Simulation summary

an isolated pair of neutral B and K atoms, lowest electronic state found by scalar-relativistic r²SCAN -> E(HOMO) at a distance of 2.2 Å -2.84 eV
Ru(0001) slab with an ordered (2×2) overlayer of O adatoms in threefold hcp positions (¼ monolayer), Si atom (in C4H12N2Si; bonded to 2 N, and to O and Ru of the surface) of reacted SiH2(NMe2)2 (split into C4H12N2Si (on O and Ru) and 2 × H (on Ru)), coverage 0.99 × 10¹⁴ cm⁻² by PBEsol ΔSCF on r²SCAN+rVV10 geometries (remark: its lab check passed, but had no case like this; other products may be lower) -> Si 2p3/2 XPS peak position on a Fermi-referenced binding-energy scale calibrated with one measured line 100.42 eV
a-In–Ga–Zn–O with cation ratio In:Ga:Zn = 2:1:2, Zn atom (bonded to 4 O; 3.79 Å from the defect) at an O vacancy holding one H (charge -1; as H on metal; the missing O was bonded to 1 In, 1 Ga and 1 Zn; nearest metals Ga at 1.9 Å, Zn at 1.9 Å, In at 2.2 Å, In at 3.5 Å and Ga at 3.5 Å) by HSE06 on r²SCAN geometries (remark: such values missed their lab check; a learned potential made the glass; it may ionize in a larger cell; metals trap two of the electrons, and in HSE06 such forms are almost never as stable as charge +1; the sign means little, as η is near 1) -> C_Q (e²qQ/h) of ⁶⁷Zn 14.4 MHz
B2 ruthenium aluminide, nickel replacing ruthenium by RPBE (remark: not checked against measurements) -> principal value of the isotropic elastic dipole tensor, P (positive = expansive) -2.9 eV
Sc-doped monoclinic HfO$_2$ (P21/c) with Sc on 12.5% of cation sites and charge-compensating vacancies on 3.12% of O sites, polar-phase (111) in-plane lattice, ε$_∥$ = +2%, this phase in its lowest-energy epitaxial orientation, single quasirandom Hf$_{28}$Sc$_4$O$_{62}$ supercell by HSE06 on r²SCAN+rVV10 geometries (remark: not checked against measurements) -> calculated electronic band gap (counting any defect levels) 5.17 eV
amorphous Al2O3 between Mo(110) electrodes, Mo atom (bonded to 10 Mo at 2.63 to 3.14 Å and 2 Al at 2.88 to 3.00 Å; in the electrode's outer plane) in a stack by LAK ΔSCF on r²SCAN geometries (remark: atoms' shifts narrowly missed their lab check; one small model of the interface; the stack has a lower, rebuilt form) -> Fermi-level-referenced Mo 3d5/2 binding energy (calibrated with one measured line) 227.95 eV, Mo 3d core-level shift relative to the mean binding energy inside the electrode -0.17 eV
oxygen vacancy complexed with 2 H in the vicinity of the interface of amorphous Al$_2$O$_3$ with bixbyite-type In$_2$O$_3$(001), at a depth of 7.3 Å from interface 1 in bixbyite In$_2$O$_3$ by r2SCAN (remark: one site in one model; shallow levels aren't counted; the passivant doesn't stay bonded at the defect) -> thermodynamically stable charge state q at E$_F$ = E$_v$ of bixbyite In$_2$O$_3$ 4 e, net charge of the most stable defect state when E$_F$ coincides with E$_C$ of bixbyite In$_2$O$_3$ 2 e
free-standing (11-20) film of 8 cation layers cut from hexagonal (P-3m1) La2O3, 3.9 x 3.9 x 6.1 Å reference cell for hkl, uncovered surfaces by LDA on r²SCAN+rVV10 geometries (remark: not checked against measurements) -> γ$_{surf}$ (mean of both faces) 1.22 J m⁻², energy relative to the bulk hexagonal (P-3m1) phase 393.6 meV per cation, absolute vacuum-level difference between the two surfaces 0.01 eV
surface-hydroxylated (0001) α-Al$_2$O$_3$ (areal density of bridging OH = 15.3 nm⁻²), C atom (in C2H5Al; bonded to 3 H and C) of the adsorbed product of the step O-H* + O-AlEt2* → (O)2AlEt* + C2H6 (earlier: AlEt3 monomer binds at O-H and loses Et as C2H6), coverage 0.73 × 10¹⁴ cm⁻² by PBEsol ΔSCF on r²SCAN+rVV10 geometries (remark: not checked against measurements; the product may have lower forms) -> C 1s CLS (zero at C attached to 3 H and C in gas-phase AlEt3) -1.09 eV
formation of SiCl$_3$ and CH$_3$Cl from SiCl$_4$ and CH$_3$ via gas-phase abstraction by ωB97M-V//ωB97X-D3(BJ) -> Eckart-barrier tunneling enhancement factor at the highest saddle point at 100 °C 1.1, Eckart-barrier tunneling enhancement factor at the highest saddle point at 200 °C 1.1, Eckart-barrier tunneling enhancement factor at the highest saddle point at 300 °C 1, Eckart-barrier tunneling enhancement factor at the highest saddle point at 400 °C 1
low-density a-InGaZnO$_4$ (ρ = 5.53 g/cm³), Ga atom (neighbours O at 1.84, 1.86, 1.88 and 1.88 Å; nearest metal In at 3.06 Å; 2.42 Å from the defect) at an O vacancy holding two H (charge +1; as two H on metals; the missing O was bonded to 2 In, 1 Ga and 1 Zn; nearest metals Ga at 1.7 Å, Zn at 2.0 Å, In at 2.6 Å, In at 2.9 Å and Ga at 3.1 Å) by r2SCAN (remark: a learned potential made the glass; the structure isn't a minimum in HSE06; this form is never the stable one in HSE06) -> s-projected atomic spin population (PAW sphere) -0.003 electrons, p-orbital spin population in the atom's PAW sphere -0.004 electrons, d-orbital spin population in the atom's PAW sphere 0.000 electrons
single Ru adatom on the Ta(110) surface whose outermost layer is one-quarter Si by r²SCAN+rVV10 (remark: this method missed its lab check on metal adatoms; the added element's arrangement is assumed) -> energy change on adsorbing an isolated atom on the surface (negative if bound) -7.004 eV
diamond cubic silicon (space group No. 227), nitrogen on a lattice site adjacent to carbon on a lattice site, -1 charge state, C_3v configuration by r2SCAN -> ⟨d(C–Si)⟩ (defect C, 3 neighbors, 64-site cell, 1 k-point) 1.875 Å, ⟨d(N–Si)⟩ (defect N, 3 neighbors, 64-site cell, 1 k-point) 1.841 Å, total magnetic moment (spin contribution) 0 μ_B
SiBr3Cl adsorbed on Si-terminated Mo3Si(110) by detailed balance with unit sticking on r²SCAN+rVV10//rev-vdW-DF2 (remark: the same calculation in rev-vdW-DF2 missed its lab check on binding energies) -> log10 k$_{des}$ (s⁻¹) at 200 °C 10.6, log10 k$_{des}$ (s⁻¹) at 300 °C 11.6, log10 k$_{des}$ (s⁻¹) at 400 °C 12.3
wurtzite GaN (space group P63mc), interstitial H, net spin 1 μB at charge 0 and 0 μB at charge -1 by r2SCAN (remark: one charge is never the lowest (negative U); such values missed their lab check) -> luminescence band width at 0 K for capture of a hole by the defect with charge -1 0.41 eV
alpha-quartz silica, hydrogen interstitial adjacent to gallium replacing silicon, charge +1, spin 1/2, about C1 symmetry, nucleus: O with 2 Si at 1.58 to 1.64 Å, 2.56 Å from the atom with the most spin by HSE06 (remark: HSE06, which gave the structure, may spread the hole too far) -> ¹⁷O A$_{iso}$ -2.86 MHz, anisotropic part b of the ¹⁷O hyperfine interaction (A∥ = a$_{iso}$ + 2b) -11.0 MHz, nuclear quadrupole coupling constant of ¹⁷O -5.00 MHz, η$_Q$ 0.39, spin-up minus spin-down electron count in the atom's Voronoi cell 0.059 electrons, s-projected spin magnetization within the atom's PAW sphere 0.001 electrons
interstitial H near the interface of Al2O3 on GaN(0001), 2.0 Å into the amorphous Al2O3 from interface 2, the N face, (000-1), of GaN against Al2O3, bonded to 1 O at charge +1, bonded to 2 Al at charge -1 by TASK (remark: one site in one model; shallow levels aren't counted; its depth differs with its charge) -> stable charge state q at E$_F$ = E$_V$ (GaN) 1 e, most stable defect charge when the Fermi energy is at the bottom of the GaN conduction band -1 e
H-terminated Si$_{0.5}$Ge$_{0.5}$(001)-(2×1) at the in-plane lattice parameter of Si (−2.0% strain), reaction Ge2H6(g) + H* → GeH3* + GeH4(g) (exchange with a surface group; the molecule's Ge atom gives one of its own H atoms to the leaving group, and takes the surface's) at a surface Si atom, 2.36 nm² simulation cell by transition-state theory on RPBE//r²SCAN+rVV10 (remark: not checked against measurements; a lower path may exist; one random arrangement of the alloy) -> log10 r (r in s⁻¹ per free site), from the gas phase at 1 Torr and 400 °C -11.2, log10 r (r in s⁻¹ per free site), from the gas phase at 1 Torr and 600 °C -7.9, log10 r (r in s⁻¹ per free site), from the gas phase at 1 Torr and 800 °C -5.9, log10 r (r in s⁻¹ per free site), from the gas phase at 1 Torr and 1000 °C -4.4
electron-induced loss of a singly charged iodine cation from gas-phase GeOI$_2$ leaving neutral GeOI and 2 free electrons by CCSD(T)//ωB97X-D3(BJ) (remark: not checked against measurements) -> thermodynamic threshold (T = 0 K) 12.31 eV
polar orthorhombic (Pca21) ZrO2 with Y on 6.25% of the cation sites and compensating vacancies on 1.56% of the O sites, (111) film at -3% biaxial strain, one quasi-random Zr30Y2O63 cell by r2SCAN (remark: not checked against measurements) -> calculated electronic band gap (counting any defect levels) 3.79 eV
tantalum nitride (space group No. 187), suspended (10$\bar{1}$0)-oriented film, 1.27 nm in thickness,, asymmetric slab of 10 atomic layers, Ta-terminated top surface, T = 300 K, transport along [0001], projected onto atomic spheres by r2SCAN (remark: a slightly lower magnetic state may exist) -> relative contribution of atomic layer 1 from the top (tantalum) to the ballistic conductance 49.4 %, relative contribution of atomic layer 2 from the top (nitrogen) to the ballistic conductance 3.8 %, relative contribution of atomic layer 3 from the top (tantalum) to the ballistic conductance 7.1 %, relative contribution of atomic layer 4 from the top (nitrogen) to the ballistic conductance 1.1 %, relative contribution of atomic layer 5 from the top (tantalum) to the ballistic conductance 6.9 %, relative contribution of atomic layer 6 from the top (nitrogen) to the ballistic conductance 1.3 %
SnBr4 adsorbed on bare Cu(111), coverage 1.14 per nm², reacted: split into SnBr2 (on Cu) and 2 × Br (on Cu), 2 Br-Sn bonds opened by rev-vdW-DF2 -> shortest Sn-Cu bond length between adsorbate and surface 2.65 Å
scission of surface-bound SiCl(CH$_3$)$_3$ into surface-bound SiCl(CH$_3$)$_2$ and CH$_3$ on Co(0001) by harmonic transition-state theory on rev-vdW-DF2 (remark: this method missed its lab check on barriers; the path may rise further; only an estimate, as no saddle converged; further bonds break past the saddle) -> log10 of the forward rate coefficient in s⁻¹ at 200 °C 2.1, log10 of the forward rate coefficient in s⁻¹ at 300 °C 3.7, log10 of the forward rate coefficient in s⁻¹ at 400 °C 4.9, log10 of the reverse rate constant in s⁻¹ at 300 °C, per site at unit coverages -0.8, log10 of the reactive sticking coefficient at 300 °C -7.7
Σ89 (850)[001] symmetric tilt grain boundary in fcc Rh by PBEsol + Landauer transport (remark: the same calculation in r2SCAN missed its lab check) -> area-specific resistance 0.322 fΩ m², mean electron reflection probability 42.9 %, areal Landauer conductance 1.331 ×10¹⁵ S/m²
elementary step C$_2$H$_6$* + * → C$_2$H$_5$* + H* on Al$_3$Ti(110) with Al termination by harmonic transition-state theory on optB88-vdW//rev-vdW-DF2 (remark: the same calculation in rev-vdW-DF2 missed its lab check on barriers) -> log10 of the forward rate coefficient in s⁻¹ at 200 °C -4.5, log10 of the forward rate coefficient in s⁻¹ at 300 °C -1.8, log10 of the forward rate coefficient in s⁻¹ at 400 °C 0.2, log10 of the reverse rate constant in s⁻¹ at 300 °C, per site at unit coverages 3.4, log10 of the reactive sticking coefficient at 300 °C -13.5
SiH$_3$OH adspecies on the Si termination of tetragonal WSi$_2$(112) by detailed balance with unit sticking on rev-vdW-DF2 (remark: this method missed its lab check on binding energies) -> log10 k$_{des}$ (s⁻¹) at 200 °C 10.6, log10 k$_{des}$ (s⁻¹) at 300 °C 11.6, log10 k$_{des}$ (s⁻¹) at 400 °C 12.2
silicon carbide (space group No. 216), intrinsic stacking fault (ISF) on (111) by r²SCAN with an RPA correction -> planar fault energy 26.2 mJ/m²
Lu5In3 (space group P63/mcm), r2SCAN structure by HSE06 (remark: a lower, magnetic state may exist) -> average Fermi velocity 2.63 ×10⁵ m/s
the gas-phase dissociative ionization e⁻ + CH3CF2 → CH2=CF2 + H⁺ + 2 e⁻, parent molecule: 1,1-difluoroethyl radical by B2GP-PLYP-D3(BJ)//ωB97X-D3(BJ) (remark: not checked against measurements) -> thermodynamic threshold (T = 0 K) 15.27 eV
heavily strontium-doped ZnO (P63mc, 6.25% of the zinc replaced, 2.6×10²¹ dopant atoms/cm³), periodic charge-neutral doping, pristine r2SCAN lattice constants, SOC not included by HSE06 on r²SCAN geometries (remark: not checked against measurements) -> doping-induced valence band edge shift (aligned at the host cores) 0.044 eV, retained spectral weight at the valence band maximum (VBM) 82 %, Sr character of the VBM 0.5 %, ΔE$_{CBM}$ (doped minus undoped, host cores aligned) 0.145 eV, Bloch spectral weight of the CB edge 90 %, projection of the CBM state onto Sr 1.5 %
the reaction WOCl4(g) → W(s) + 2 Cl2(g) + 1/2 O2(g) by r²SCAN+rVV10//rev-vdW-DF2 (remark: this method missed its lab check, putting depositions too far uphill) -> electronic reaction energy ΔE$_r$ 7.54 eV, reaction Gibbs energy at 200 °C with all gaseous species at partial pressures of 1 bar 6.55 eV, reaction Gibbs energy at 300 °C with all gaseous species at partial pressures of 1 bar 6.36 eV, reaction Gibbs energy at 400 °C with all gaseous species at partial pressures of 1 bar 6.17 eV
asymmetric 41.0° grain boundary (1 -11 7)/(3 -3 1) (Σ57) in L12 Al3Sc by PBEsol + Landauer transport (remark: the same calculation in r2SCAN missed its lab check on pure metals' clean boundaries) -> area-specific resistance 1.99 fΩ m², 1 − T̄ for electrons incident from the (1 $\bar{1}$1 7) grain (T̄ = mean transmission probability) 53.4 %, 1 − T̄ for electrons incident from the (3 $\bar{3}$ 1) grain (T̄ = mean transmission probability) 52.7 %, areal Landauer conductance 0.2662 ×10¹⁵ S/m²